Computed values

Crystal; Space group; Case; Theory; Remark; Result
B-ditantalum pentoxide; -; Y_Ta; DD-RSH-CAM; -; "acceptor level (0/-1) above E_v 1.61 eV; acceptor level (0/-1) below E_c 4.04 eV; double acceptor level (-1/-2) above E_v 2.08 eV; double acceptor level (-1/-2) below E_c 3.57 eV"
the gas-phase reaction SiMe2Cl2 + H2O → SiMeCl2(OH) + CH4; -; -; PBE0-D3(BJ); "not checked against measurements; the barrier from the reactants' complex may be much higher"; "single-step enthalpy barrier at 298 K from separated reactants 176.4 kJ/mol; single-step activation entropy from isolated reactants at T = 298 K, p = 1 bar -150 J/(mol K)"
gaseous W(OH)2; -; name: dihydroxotungsten; ωB97M-V without VV10//ωB97X-D3(BJ); a ground state's spin is unsure; μ 0.03 D
tungsten on the gallium site with added hydrogen near the interface of a-Al₂O₃ on a-InGaZnO₄; -; 0.5 angstroms inside the InGaZnO₄ (amorphous) from interface 1; HSE06; "one site in one model; one charge is only metastable; the passivant doesn't stay bonded at the defect; includes a wider rearrangement of the stack; this method missed its lab check"; trap energy E_T − E_V for the +4/+3 transition, with respect to the a-InGaZnO₄ valence band 3.68 eV
CH₃C(O)NC + O → CH₂C(O)NC + OH reaction with all species adsorbed on Ni(111); -; -; rev-vdW-DF2; this method missed its lab check; reaction barrier referenced to the separately adsorbed reactants 1.25 eV
freestanding HfO₂ membrane with (001) faces and 6 cation layers, derived from the monoclinic P21/c polymorph; -; 2×1 cell, bare, doped with 2 Gd for Hf and 1 O vacancy per 53 Å² cell, dopants in the outermost cation layer; r²SCAN+rVV10; "not checked against measurements; includes a lasting rearrangement of the host"; "⟨ECoN⟩ of Gd 4.55; mean gadolinium bond length ⟨d⟩ 2.248 angstrom; ⟨q_Bader⟩ of Gd 2.12 e; d_min(Gd–Gd) 4.53 angstrom; smallest separation between gadolinium and a vacant oxygen site 2.29 angstrom; average change in the vectors between bonded atoms far from any dopant 0.03 angstrom"
clean Ru(0001); -; "C atom (in C4H10NSi; bonded to 2 H, N and C; one of 2 alike) of reacted SiH3(NEt2) (split into C4H10NSi (on Ru) and 3 × H (on Ru)), at a coverage of 0.99/nm²"; r²SCAN+rVV10; other products may be lower; "C–H bond length 1.10 angstrom; C–N bond length 1.48 angstrom; d_C-C 1.52 angstrom; perpendicular height above the outermost heavy atom of the adsorbate-free substrate 2.9 angstrom"
Pd5ZnP; P4/mmm; r2SCAN structure; LAK; -; "Sharvin conductance per unit area through the (001) plane 0.540 ×10¹⁵ S/m²; Sharvin conductance per unit area through the (100) plane 0.420 ×10¹⁵ S/m²; Sharvin conductance per unit area through the (110) plane 0.462 ×10¹⁵ S/m²; Sharvin conductance per unit area through the (101) plane 0.484 ×10¹⁵ S/m²; Sharvin conductance per unit area through the (111) plane 0.487 ×10¹⁵ S/m²"
gas-phase reaction InH2(nPr) → InH3 + propene; -; -; transition-state theory on PBE0-D3(BJ); not checked against measurements; "log10 of the HPL rate constant k∞ in s⁻¹ at 200 °C -2.2; log10 of the HPL rate constant k∞ in s⁻¹ at 300 °C 0.5; log10 of the HPL rate constant k∞ in s⁻¹ at 400 °C 2.3"
ScNi2Si2; I4/mmm; -; PBEsol + Boltzmann transport; the same calculation in r2SCAN missed its lab check; "a-axis electron mean free path at 295 K, ρλ/ρ_ph 5.63 nm; c-axis electron mean free path at 295 K, ρλ/ρ_ph 6.15 nm; a-axis electron mean free path at 295 K (current-weighted average) 6.59 nm; c-axis electron mean free path at 295 K (current-weighted average) 7.08 nm"
the gas-phase dissociation SnH2(NCMe) → SnH(NCMe) + H; -; NCMe: acetonitrile; B2GP-PLYP-D3(BJ)//ωB97X-D3(BJ); not checked against measurements; 0 K bond dissociation energy 2.61 eV
octafluorocyclobutane adsorbed on bare α-Al2O3(0001); -; adsorbed without dissociation, 0.73/nm²; r²SCAN+rVV10; -; "shortest F_ads–Al_surf bond distance 2.06 angstrom; largest-magnitude change in C-F bond length on adsorption (signed) 0.044 angstrom"
oxidative addition CuCl(g) + SiH₂Cl₂(g) → Cu(SiH₂Cl)Cl₂(g); -; -; ωB97X-D3(BJ); "a species has a lower, rearranged form; a species is a high-lying triplet, not what would really form"; "separation in the product of the silicon and chlorine atoms whose bond was cleaved 3.42 angstrom; Mayer bond order between the formerly bonded Si and Cl atoms in the product 0.07; interatomic distance R(Cu-Si) of the newly created bond in the product 2.57 angstrom; Mayer bond index for the Cu-Si bond formed in the product 0.46; interatomic distance R(Cu-Cl) of the newly created bond in the product 2.09 angstrom; Mayer bond index for the Cu-Cl bond formed in the product 1.00"
amorphous In-Zn oxide (In:Zn = 1:1); -; "O atom (bonded to 1 In and 3 Zn; 3.58 Å from the defect) at an O vacancy (charge +2; the missing O was bonded to 2 In and 2 Zn; nearest metals Zn at 2.3 Å, In at 2.5 Å, In at 2.7 Å, Zn at 3.1 Å and Zn at 3.2 Å)"; LAK on r²SCAN geometries; "such values missed their lab check; a learned potential made the glass"; ¹⁷O C_Q -1.43 MHz
amorphous InGaZnO4 of low density (5.53 g/cm³); -; "In atom (bonded to 6 O; to 5 O without the defect; 3.19 Å from the defect) at an O vacancy holding one H (charge +1; as H on metal; the missing O was bonded to 2 In and 1 Zn; nearest metals In at 1.9 Å, In at 2.0 Å, In at 3.2 Å, Zn at 3.4 Å and In at 3.4 Å)"; r2SCAN; "not checked against measurements; a learned potential made the glass; includes a lasting rearrangement of the glass; without the cell's charged background, about 0.2 eV higher per unit of positive charge; with the core hole its sign may differ"; "initial-state In 1s binding energy relative to the average for indium in the defect-free film -0.23 eV; initial-state In 1s core-level shift (CLS) from the same atom's binding energy in the pristine structure -0.14 eV"
w-GaN:Lu with Lu at 16.7% of cation sites; -; film orientation (0001), -2% biaxial strain, Ga₄₀Lu₈N₄₈ simulation cell, one quasi-random structure; PBEsol; not checked against measurements; longitudinal wave velocity along the c axis at constant electric displacement 6.76 km/s
H₂S adsorbed on clean cubic TaN(100) (distorted); -; adsorbed without dissociation, 0.65/nm²; vdW-DF2; "the same calculation in r2SCAN+rVV10 missed its lab check; the thin slab distorts; the surface is metastable, as it has a lower form; at best metastable, as a reacted form is lower in r2SCAN+rVV10"; energy of adsorption, negative when adsorption is favorable -0.61 eV
antipolar orthorhombic Pbca Hf₀.₅Zr₀.₅O₂ with cation fractions of 12.5% gallium and 12.5% niobium; -; σ = 0, single SQS configuration, Hf₁₂Zr₁₂Ga₄Nb₄O₆₄; PBEsol; not checked against measurements; "pseudocubic lattice parameter, shortest axis 4.956 angstrom; pseudocubic lattice parameter b_pc, with a_pc ≤ b_pc ≤ c_pc 5.021 angstrom; length of the longest pseudocubic cell edge 5.185 angstrom"
bare Si(100), with buckled dimers (p(2×2)); -; "Cl atom (bonded to Si of the surface; one of 2 alike) of reacted HfCl4 (split into Cl2Hf (on Si) and 2 × Cl (on Si)), coverage 0.85 per nm²"; r²SCAN ΔSCF on r²SCAN+rVV10 geometries; "not checked against measurements; other products may be lower"; "Cl 2p3/2 core-level shift (CLS) from the line of Cl bound to Hf in gas-phase HfCl₄ -2.21 eV; initial-state term of ΔE_B(Cl 2p3/2) relative to Cl attached to Hf in HfCl₄ gas -0.37 eV; final-state term of ΔBE(Cl 2p3/2) vs. gas-phase HfCl₄ (reference Cl bonded to Hf) -1.84 eV"
ZnO (P63mc) with I on 6.25% of the O sites (2.6×10²¹ cm⁻³); -; periodic array of neutral dopants, at the undoped r2SCAN lattice, no spin-orbit coupling; r2SCAN; "not checked against measurements; the Fermi level is uncertain"; E_F relative to the CB edge 1.632 eV
the reactant complex of the gas-phase reaction Mo(CO)5 + B(OH)(OSiH3)2 → MoH(OB(OSiH3)2)(CO)5; -; "singlet; second reactant: a molecular model of boron's hydroxyl; surface modeled: silica"; ωB97M-V//ωB97X-D3(BJ); not checked against measurements; ΔH(298 K) relative to separated reactants -72.9 kJ/mol
Al-doped rutile TiO₂ with 1 Al replacing Ti and 1 interstitial H per 8 formula units; -; lowest-energy arrangement considered, +2% biaxial epitaxial strain, (110) film, SG P1; r²SCAN+rVV10; not checked against measurements; "mean aluminum–ligand distance 1.935 angstrom; shortest Al bond length 1.898 angstrom; Al effective coordination number 5.9; maximum displacement d_max of Al from its ideal site 0.04 angstrom; mean titanium–ligand distance 1.951 angstrom; shortest Ti bond length 1.828 angstrom"
As dangling bond (back-bonds to one As, one Ga and one In) near Al₂O₃ on In₀.₅Ga₀.₅As(001) with an As-terminated surface; -; 1.4 Å into the In0.5Ga0.5As from interface 2, the lower As-terminated (001) face of In0.5Ga0.5As against Al2O3, total charge +1, reaction: As-H + H on an anion → bare As + H2; HSE06; "one path at one site in one model; the bonds that change differ from those named; not checked against measurements"; E_initial w.r.t. isolated dangling bond (q = 0) + H₂(g) + hole at the In₀.₅Ga₀.₅As VB edge -0.19 eV
amorphous 3:1:2 indium-gallium-zinc oxide; -; Ga atom (bonded to 4 O at 1.82 to 1.88 Å), quenched sample no. 5, free of defects; LAK on r²SCAN geometries; "such values missed their lab check; a learned potential made the glass"; nuclear quadrupole coupling constant C_Q of ⁷¹Ga 22.8 MHz